Calculated properties

Formula & Space group & System & Theory & Remark & Result \\
\hline
gas-phase DEA channel AlF$_{3}$(thf) + e⁻ → AlF$_{2}$(thf)⁻ (weakly bound fragment complex) + F & - & thf: tetrahydrofuran & ωB97M-V//ωB97X-D3(BJ) & not checked against measurements & thermochemical onset at 0 K 5.88 eV \\
gas-phase dissociative electron attachment e⁻ + Ta(O)Me3 → Ta(O)Me2⁻ + CH3 & - & - & r2SCAN-D4//ωB97X-D3(BJ) & not checked against measurements & thermochemical onset at 0 K 2.45 eV \\
orthorhombic ScSi (1 1 0) & Cmcm & outer planes as cut: Sc/Si/Si/Sc at depths of 0.0/1.0/1.6/2.7 Å, axes: 4.0 × 9.9 × 3.7 Å & RPBE//rev-vdW-DF2 & not checked against measurements & surface energy σ 1.68 J/m² \\
detachment of C$_{6}$H$_{6}$ from surface-bound Ru(C$_{6}$H$_{6}$), with both C$_{6}$H$_{6}$ and Ru staying adsorbed, on Ru(10-15) & - & - & r2SCAN+rVV10//rev-vdW-DF2 & this method puts whole depositions too far uphill & ΔE$_{rxn}$ (species adsorbed separately) 0.20 eV \\
an isolated pair of neutral Y and Os atoms & - & lowest electronic state found, relative to the separate atoms & scalar-relativistic ωB97M-V & not checked against measurements & energy relative to the separated atoms at R = 0.35 Å 10002.0 eV; energy relative to the separated atoms at R = 0.4 Å 6876.6 eV; energy relative to the separated atoms at R = 0.45 Å 4831.2 eV; energy relative to the separated atoms at R = 0.5 Å 3415.4 eV; energy relative to the separated atoms at R = 0.6 Å 1808.1 eV; energy relative to the separated atoms at R = 0.7 Å 1036.6 eV \\
amorphous indium gallium zinc oxide with an atomic ratio of In:Ga:Zn = 1:1:2 & - & Zn atom (bonded to 4 O; 3.69 Å from the defect) at an O vacancy (charge 0; the missing O was bonded to 3 In and 1 Zn; nearest metals In at 1.8 Å, Zn at 1.8 Å, In at 2.2 Å, In at 2.9 Å and Zn at 3.7 Å) & r2SCAN & such values missed their lab check; a learned potential made the glass & ⁶⁷Zn quadrupole coupling C_Q (eQV_zz/h) -36.3 MHz; electric field gradient asymmetry parameter 0.56 \\
Zr-site Ti in free-standing 1T-ZrSe$_{2}$ single layer & - & - & dielectric-dependent range-separated hybrid r2SCAN & the defect holds the carrier little better than the perfect sheet does; such values missed their lab check & ε(0/2+) − E$_{v}$ -0.10 eV; E$_{c}$ − ε(0/2+) 1.93 eV; ε(+2/0) − E$_{vac}$ -6.60 eV \\
N_O in amorphous In-Ga oxide (In:Ga = 1:2) & - & at an O site originally bonded to Ga at 1.93 Å, Ga at 1.95 Å, Ga at 1.97 Å, In at 2.15 Å, Fermi level at the conduction band minimum, against ½N2 and ½O2 & HSE06 (relaxed in HSE06) & a learned potential made the glass; not checked against measurements, and a related check on crystals missed; one site in one model; may include the glass's own relaxation; includes a lasting rearrangement of the glass & energy required to form the defect in charge state +1 5.48 eV; energy required to form the defect in charge state 0 4.65 eV \\